Computed values

- bare cubic TaN(100), distorted, N atom (bonded to 2 C and Hf) of intact adsorbed Hf(NMe2)4, coverage 0.65 per nm²: r²SCAN ΔSCF on r²SCAN+rVV10 geometries (remark: its lab check passed, but had no case like this; the thin slab distorts; the surface is metastable, as it has a lower form; the slab is probably too thin, so it may be 0.4 eV off; the hole is probably overscreened in this small cell; a charge-transfer final state, so the main line may lie higher) N 1s BE (vs. EF, one-point calibration to experiment) 399.19 eV, N 1s binding energy shift relative to the substrate peak 0.77 eV, final-state component of the N 1s CLS (referenced to the substrate line) 1.70 eV
- gas-phase ion-pair formation e⁻ + ScH(NMe2)2 → ScH(NMe2)⁻ + NMe2⁺ (rearranged) + e⁻: PBE0-D3(BJ)//ωB97X-D3(BJ) (remark: not checked against measurements) thermochemical reaction threshold ΔE(0 K) 9.00 eV
- amorphous Al2O3 surface with an F coverage of 7.2 nm⁻², ligand transfer F* + GaCl3 → Cl* + GaFCl2, which hands Cl to a top Al atom (originally bonded to 2 O and 2 F), A = 1.11 nm² per surface cell: transition-state theory on rev-vdW-DF2//r²SCAN+rVV10 (remark: r2SCAN+rVV10 missed its lab check on barriers; a higher saddle may lie on the way; a lower path may exist; one patch of a glass that a learned potential made; the products lie above the transition state; the surface is metastable, as it has a lower form) base-10 logarithm of the forward rate per unoccupied site in s⁻¹, from the gas at 1 Torr, 250 °C 1.7, base-10 logarithm of the forward rate per unoccupied site in s⁻¹, from the gas at 1 Torr, 350 °C 1.5, log10(k/s⁻¹) from the adsorbed state at 150 °C 0.8, log10(k/s⁻¹) from the adsorbed state at 250 °C 3.0, log10(k/s⁻¹) from the adsorbed state at 350 °C 4.6
- Ru(0001)-(2×2)-O (hcp hollow, 1/4 ML), band of the symmetric Ru-O stretch of O bonded to three Ru and Ti (the higher in wavenumber of 2 such; one mode per cell) at the reacting site after the step TiCl4 → TiCl3* + Cl*, A_cell = 1.0 nm²: DFT-PBEsol (remark: not checked against measurements; the product may have lower forms) IR intensity per cell with the field normal to the surface 3.3 km/mol
- wurtzite aluminium nitride (P6_3mc), S–S defect pair (SN–SN), charge -1, spin 1/2, about Cs symmetry, nucleus: Al with 4 N at 1.88 to 1.91 Å, 3.27 Å from the atom with the most spin: DFT-HSE06 (remark: the isotropic part lacks core polarization) isotropic ²⁷Al HFCC 36.4 MHz, ²⁷Al anisotropic hyperfine constant b (A∥ = a + 2b) 1.44 MHz
- amorphous SiO2 with 4.1 OH per nm², surface O atom (bonded to Si, and to W of the adsorbate; 0.5 Å below the adsorbate-free surface's top heavy atom; one of 2 alike) beside the adsorbed product of the step O-H* + O-WCl5* → (O)2WCl4* + HCl (earlier: WCl6 binds at O-H and loses Cl as HCl), coverage 0.69 per nm²: PBEsol ΔSCF on r²SCAN+rVV10 geometries (remark: its lab check passed, but had no case like this; one small patch, and a learned potential made the glass; the surface is metastable, as it has a lower form; the product may have lower forms) O 1s binding energy (referenced to the vacuum level of the adsorbate-free surface, calibrated to one measured line) 537.68 eV, O 1s binding energy shift relative to the substrate peak -0.49 eV
- atomic H on B-precovered Ir(211) (3.7 B/nm²), lateral cell area: 1.09 nm²: rev-vdW-DF2 shortest H-Ir distance (adsorbate H, surface Ir) 1.79 Å
- GaAs (F-43m), C on Ga's site at the As core of the Frank partial of vacancy type, Burgers vector 1/3⟨111⟩, line along ⟨110⟩, fault plane (111), lowest core structure found, one defect per 16.0 Å of line: HSE06 on r²SCAN geometries (remark: not checked against measurements) most stable charge state at the dislocation core with the Fermi level at mid-gap 0.00 e, thermodynamically stable defect charge state in bulk, midgap Fermi level 1 e, +1/0 charge-state transition energy at the dislocation core, referenced to the bulk valence band edge 0.57 eV, 0/-1 charge-state transition energy at the dislocation core, referenced to the bulk valence band edge 1.03 eV, (+1/0) transition level above the bulk valence band maximum for the defect in bulk material 1.20 eV, (0/-1) transition level above the bulk valence band maximum for the defect in bulk material 1.21 eV